When PbSi₅Ge₆ in No. 21 is calculated with GFN1-xTB (tight binding), the cell volume per atom is 24.4 Å^3/atom. We ran PET-MAD-S 1.6 (machine-learned potential) on LiYTi2O6 in R3 (-0.5% uniaxial strain along [11-20]) and found that its cell volume per atom is 10.9 Å^3/atom.